DFT results

## tetragonal LaTiO$_{3}$ (I4/mcm)
BLYP results
electronic density of states at the Fermi level N(E$_{F}$): 0.519 states/eV per atom

## PbSiGe2 (P3m1), +1.5% biaxial strain in the (0001) plane, other dimensions held
r²SCAN results
electronic density of states at the Fermi level N(E$_{F}$): 0.200 states/eV per atom

## rhombohedral Sn$_{5}$Ga$_{3}$ (R-3m)
LDA results
electronic density of states at the Fermi level N(E$_{F}$): 0.424 states/eV per atom

## antiperovskite Co$_{4}$N, on the lattice of Mn4N
PBEsol results
electronic density of states at the Fermi level N(E$_{F}$): 1.495 states/eV per atom
spin polarization near the Fermi level: -82.35 %
shear modulus (VRH average): 108.9 GPa
E$_{VRH}$: 283.7 GPa
elastic stiffness constant C$_{11}$: 439.1 GPa
elastic stiffness constant C$_{12}$: 140.0 GPa

## rhombohedral FeIr$_{3}$Sn$_{4}$ (R3)
r²SCAN results
remark: not the ground state
electronic density of states at the Fermi level N(E$_{F}$): 0.471 states/eV per atom
spin polarization near the Fermi level: -44.40 %
largest local magnetic moment (spin contribution): 2.199 μ_B

## rhombohedral ordered PtSi$_{0.25}$Ge$_{0.75}$ (R3), on the lattice of Ni4SiGe3
r²SCAN+rVV10 results
electronic density of states at the Fermi level N(E$_{F}$): 0.215 states/eV per atom

## orthorhombic Cu$_{5}$NiSn$_{2}$ (Pmm2)
PBE results
electronic density of states at the Fermi level N(E$_{F}$): 0.348 states/eV per atom

## tetragonal RbYMo$_{2}$O$_{6}$ (P4/mmm)
PBEsol results
electronic density of states at the Fermi level N(E$_{F}$): 0.372 states/eV per atom